formula & case & method & remark & result \\
\hline
amorphous In-Ga-Zn-O (In:Ga:Zn = 2:3:1) & O atom (bonded to 3 Ga; 3.82 Å from the defect) at interstitial H (charge +1; as a hydroxyl; nearest metals Ga at 2.3 Å, Ga at 2.6 Å, In at 2.6 Å, In at 3.0 Å and Ga at 3.0 Å) & r2SCAN meta-GGA & such values missed their lab check; a learned potential made the glass & NQCC C_Q for ¹⁷O 5.08 MHz; EFG asymmetry parameter η 0.39 \\
amorphous In-Zn oxide (In:Zn = 1:3) & O atom (bonded to 1 In and 3 Zn; 3.01 Å from the defect) at an O vacancy holding two H (charge 0; as two H on metals; the missing O was bonded to 4 Zn; nearest metals Zn at 1.7 Å, Zn at 2.0 Å, Zn at 2.5 Å, Zn at 3.1 Å and Zn at 3.4 Å) & r2SCAN meta-GGA & such values missed their lab check; a learned potential made the glass; includes a lasting rearrangement of the glass & NQCC C_Q for ¹⁷O -2.93 MHz; EFG asymmetry parameter η 0.66 \\
amorphous Ga-Zn-O with Ga:Zn = 2:1 & O atom (bonded to 2 Ga and 1 Zn at 1.79 to 1.96 Å), melt-quench model no. 3, without defects & r²SCAN with semicore states & such values missed their lab check; a learned potential made the glass; the sign means little, as η is near 1 & NQCC C_Q for ¹⁷O 4.40 MHz \\
amorphous In-Zn-O with In:Zn = 5:1 & O atom (bonded to 2 In and 2 Zn; 2.95 Å from the defect) at an O vacancy (charge +2; the missing O was bonded to 2 In and 1 Zn; nearest metals Zn at 2.3 Å, In at 2.3 Å, In at 2.5 Å, Zn at 3.0 Å and Zn at 3.1 Å) & r2SCAN meta-GGA & such values missed their lab check; a learned potential made the glass & NQCC C_Q for ¹⁷O 1.46 MHz; EFG asymmetry parameter η 0.16 \\
amorphous Ga-Zn-O with Ga:Zn = 1:5 & O atom (bonded to 1 Ga and 2 Zn at 1.82 to 1.91 Å), melt-quench model no. 5, without defects & LAK on r²SCAN geometries & such values missed their lab check; a learned potential made the glass & NQCC C_Q for ¹⁷O 4.69 MHz \\
amorphous In-Ga-O with In:Ga = 1:5 & O atom (bonded to 1 In and 2 Ga; 3.69 Å from the defect) at an O vacancy holding one H (charge -1; as H on metal; the missing O was bonded to 1 In and 2 Ga; nearest metals Ga at 1.8 Å, In at 2.1 Å, Ga at 2.1 Å, Ga at 3.4 Å and Ga at 3.6 Å) & LAK on r²SCAN geometries & such values missed their lab check; a learned potential made the glass; metals trap two of the electrons, and in HSE06 such forms are almost never as stable as charge +1 & NQCC C_Q for ¹⁷O 4.37 MHz \\
amorphous Ga-Zn-O with Ga:Zn = 5:1 & O atom (bonded to 3 Ga; 3.03 Å from the defect) at interstitial H (charge -1; as a hydroxyl; nearest metals Ga at 2.4 Å, Ga at 2.5 Å, Ga at 2.6 Å, Ga at 3.1 Å and Ga at 3.2 Å) & r2SCAN meta-GGA & such values missed their lab check; a learned potential made the glass; metals trap two of the electrons; includes a lasting rearrangement of the glass & NQCC C_Q for ¹⁷O 4.50 MHz; EFG asymmetry parameter η 0.45 \\
amorphous In-Ga-Zn-O (In:Ga:Zn = 3:1:1) & O atom (bonded to 2 In and 1 Ga; 3.92 Å from the defect) at interstitial H (charge -1; as a hydroxyl; nearest metals Zn at 2.3 Å, In at 2.4 Å, In at 2.5 Å, In at 3.0 Å and In at 3.2 Å) & LAK on r²SCAN geometries & such values missed their lab check; a learned potential made the glass; it may ionize in a larger cell; metals trap two of the electrons, and in HSE06 such forms are almost never as stable as charge +1 & NQCC C_Q for ¹⁷O 4.56 MHz \\